- (01-12) face of α-AlF$_{3}$ after addition of one AlF$_{3}$ formula unit, reaction Al* + F* + SiBr4(g) → AlBr* + SiFBr3(g) at the added Al atom (originally bonded to 5 F), simulation cell with a 1.92 nm² cross-section parallel to the surface: HSE06-D3(BJ)//r2SCAN+rVV10 (remark: not checked against measurements) ΔE$_{rxn}$ for the ligand-uptake step -0.17 eV